crystal & space group & system & functional & result \\
\hline
Pb3S2Se & Imm2, no. 44 & (1 0 0)-oriented surface, 4.3 Å film & PBE & surface energy σ 0.16 J m-2 \\
arsenic triselenide & P21/c, no. 14 & ultrathin sheet, 1 layer & LDA & E_vac − E_CBM 4.10 eV \\
WMoTe4 & P-6m2 & Fe substituting for Mo, 1 in 4 & rev-vdW-DF2 & net magnetic moment of the simulation cell (spin only) 2.002 Bohr magnetons; largest on-site spin moment 2.003 Bohr magnetons \\
Ge2N2O & Cmc21, no. 36 & (0 1 0)-oriented surface, 8.7 Å film & HSE06@PBE & calculated band gap E_g 2.95 eV \\